Computed values

r2SCAN+rVV10 run on Mg2ZnBN3 (space group P63/mmc), Li substituting for Zn, 1 in 6 (remark: doubtful) finished: theoretical largest Eg near the Fermi energy = 1.223 eV
GGA-PBEsol run on IrCo2AgAl4 (space group R-3m, rhombohedral), (11-20) surface, film 4.2 angstroms in thickness finished: average DOS within approximately ±0.2 eV of the Fermi level = 0.775 states/eV per atom
r²SCAN run on Ca4Pt3 (space group R-3m, rhombohedral), (10-11) surface, film 4.1 angstroms in thickness finished: workfunction = 2.19 eV
HSE run on Ta2Cr (space group I4/mmm, tetragonal) finished: average DOS within approximately ±0.2 eV of the Fermi level = 0.834 states/eV per atom, mean Fermi velocity ⟨vF⟩ = 4.482 10⁵ m/s
r²SCAN run on V2Al3 (space group P4/m, tetragonal), Al-site Cd (next to 6 Al and 6 V), site fraction 1/18 finished: average DOS within approximately ±0.4 eV of the Fermi level = 0.631 states/eV per atom
BEEF-vdW run on Mg4AuZn3 (space group R-3m, rhombohedral), (10-10) surface, film 4.0 angstroms in thickness finished: workfunction = 3.76 eV
HSE run on Li4UO5 (space group I4/m), (110) surface, 4.7 Å film finished: theoretical E_gap = 4.12 eV
AM05 run on ordered Al0.25In0.5Ga0.25Te0.25Se0.25S0.5 (space group Pm, monoclinic) finished: harmonic average of the effective mass of holes over crystal directions = 0.585 m_0
GGA-PBEsol run on AuAg8, (110) film, about 12 Å thick ({100} on the underlying cubic axes), with Cu for the outermost Ag finished: average nearest-neighbor distance = 2.687 angstrom, z_max − z_min of the atomic positions = 9.410 angstrom, distance from a substituent to the closest unsubstituted atom of the slab = 2.589 angstrom
r2SCAN+SOC run on BaMgAgGe2 (space group I-4m2, tetragonal), (100) surface, film 4.5 angstroms in thickness (remark: doubtful) finished: average DOS within approximately ±0.2 eV of the Fermi level = 0.416 states/eV per atom
PET-OMat-S (machine-learned potential) run on V2Ni13 (space group P-1, triclinic) finished: formation energy from the elements = -0.12 eV atom⁻¹
r²SCAN run on Ta3WRu2 (space group P4/mmm), (101) surface, 9.0 Å film finished: average DOS within approximately ±0.2 eV of the Fermi level = 0.766 states/eV per atom
GGA-PBEsol run on Ga7P4As3 (space group Cm, monoclinic), Ga-site Mg (site 7 of 7), site fraction 1/14 finished: theoretical largest Eg near the Fermi energy = 0.963 eV, theoretical HOMO-LUMO gap = 0.000 eV
r²SCAN run on CuFeSb, (11-20)-cut slab, about 8 Å thick, with silver in place of the outermost copper finished: magnetic moment = 0.95 μ_B/atom
r2SCAN+D3(BJ)-ATM run on ordered In0.375Ga0.25Al0.375P (space group Pm, monoclinic), neutral native P interstitial, 32-atom supercell (remark: doubtful) finished: total spin magnetic moment of the cell = 1 μB, maximum site-projected spin moment = 0.188 μB
HSEsol run on ordered Mg3In0.5Al0.5 (space group P4/mmm, tetragonal) finished: average DOS within approximately ±0.4 eV of the Fermi level = 0.369 states/eV per atom
GGA-PBEsol run on Sr3Zn2Sn2 (space group Immm, orthorhombic) finished: atomic volume = 29.9 Å3/atom
r²SCAN run on infinite-layer SrCuO2, Sr-site Ce, site fraction 1/8 (remark: doubtful) finished: average DOS within approximately ±0.4 eV of the Fermi level = 0.266 states/eV per atom
GGA-PBEsol run on EuRu2P2 (space group I4/mmm, tetragonal), neutral P-on-Ru antisite, 25-atom supercell, elemental reference states finished: E_form = 2.75 eV
PBEsol+DMFT run on HoCrO4 (space group I41/amd) finished: max. long-lived d moment (PM state) = 0.956 μB, maximum short-time (τ = 0) d-shell moment = 1.804 μB, effective mass enhancement = 2.060
r2SCAN-L run on RhNi3Se8 (space group P-3m1, trigonal) finished: average DOS within approximately ±0.4 eV of the Fermi level = 0.404 states/eV per atom
r2SCAN+D3(BJ) run on Na3BiO4 (space group P2/c, monoclinic) (remark: doubtful: it includes the strain energy of another functional's geometry) finished: formation energy from the elements = -1.63 eV atom⁻¹; vs experiment: formation enthalpy -291 kcal/mol, or -1.58 eV/atom (298 K)
SCAN run on YAlO3 (yttrium orthoaluminate) (space group Pnma, orthorhombic), Al-site W, site fraction 1/8 finished: total spin magnetic moment of the cell = 3 μB
SOGGA run on ScCu6Si2 (space group P4/mmm, tetragonal), Sc-site Lu, site fraction 1/4 finished: average DOS within approximately ±0.4 eV of the Fermi level = 0.338 states/eV per atom